Simulation summary

## gas-phase reaction TaBr5 + PH3 → Ta(PH2)Br4 + HBr
r2SCAN-D4//ωB97X-D3(BJ) results
remark: the same calculation in ωB97M-V missed its lab check on transition metals' reaction enthalpies
reaction enthalpy at 298 K: 79.3 kJ/mol